DFT results

With revPBE+D3(BJ), we obtain for the (100) face of Cu₃In₂AlO₆ (copper indium aluminum oxide) in C2/m, #12 (film 7.0 angstroms in thickness) a valence band maximum below the vacuum level of 5.40 eV.
With PBE+D3(BJ), we obtain for In_Sn (site 2 of 2) in ZrSn₂SSe₅ in P3m1, #156 (substitution level 1/8) a substitution energy E_sub of 0.48 eV.
With DFT (r2SCAN), we obtain for the (010) face of α-Ga (film 3.9 angstroms in thickness) (remark: doubtful: it includes the strain energy of another functional's geometry) a surface energy γ of 0.72 J m-2. When Ga (Cmce) is measured, the mean surface energy is 0.767 J/m² (283 to 293 K).
With PBE+D3(BJ), we obtain for Ga3AsP2 in Cc a calculated Eg of 1.09 eV.
Calculations on Ga_Si in GeSiN₂O in P2₁, #4 (substitution level 1/6) with DFT (PBEsol) yield a total spin moment per cell of 1 μ_B and a largest local magnetic moment (spin contribution) of 0.138 μ_B.
Calculations on the (0001) face of C40 CrSi₂ (film 6.3 angstroms in thickness) with optB86b-vdW yield a calculated Eg of 0.00 eV. Experiment gives bulk CrSi2 (C40 hexagonal, P6222) a band gap of 0.35 eV (indirect).
Calculations on a 2D sheet of 4H-SnS₂ (N = 2 layers) with r2SCAN+D3(BJ) yield a nearest-neighbor distance averaged over all atoms of 2.569 Å, a thickness t measured between outermost atomic centres of 8.907 Å and an average interlayer spacing of 5.979 Å.
Calculations on the (110) face of intermetallic InSn in P4/mmm, #123 (film 9.4 angstroms in thickness) with DFT (PBEsol) yield a D(E) averaged from about 0.2 eV below to about 0.2 eV above EF of 0.597 states/eV per atom.
Calculations on N_O (site 2 of 2) in BaZrO₃ (barium zirconium oxide) in Cmmm, #65 (+0.8% equibiaxial strain parallel to (110), N doping level 16.7%) with DFT (PBE) yield a unit-cell parameter a of 5.978 Å, a b-axis length of 6.027 Å, a unit cell dimension c of 4.262 Å, an average bond length at the dopant site (2 nearest neighbors) of 2.159 Å and a ΔV_atom/V_atom of 0.513 %.
Calculations on the (100) face of GeSi₂ in C2/m, #12 (17.5-Å-thick slab passivated with hydrogen) with DFT (PBEsol) yield an E_vac − E_CBM of 3.81 eV.
Calculations on the (100) face of In₃P₂Sb in I-4m2, #119 (film 6.6 angstroms in thickness) with DFT (PBE) yield a calculated lowest direct bandgap of 0.616 eV.
With DFT (LDA), we obtain for C_B (site 2 of 2) in MgAl₃B₈ (magnesium aluminum boride) in P6/mmm, #191 (12.5% C-doped) a D(E) averaged from about 0.4 eV below to about 0.4 eV above EF of 0.145 states/eV per atom.
Calculations on a neutral Se-on-Te antisite in a sheet of Sb2Se2Te (35-atom cell) with DFT (PBE) (remark: doubtful) yield an E_vac − E_CBM of 4.27 eV.
Calculations on the (0001) face of α-quartz GeO₂ (film 5.6 angstroms in thickness) with DFT (LDA) yield an E_vac − E_CBM of 6.26 eV.
With DFT (r2SCAN), we obtain for Mn_Li (site 2 of 3) in Li₆O₂ClBr in P4/mmm, #123 (substitution level 1/18) (remark: doubtful: differences from other cells or methods may come from unequal k-meshes, smearings or other settings) a largest local magnetic moment (spin contribution) of 3.187 μ_B.
Calculations on ZnCd₃S₄ (zinc cadmium sulfide) in P-43m, #215 with DFT (LDA) yield an atomic volume of 22.6 Å³/atom.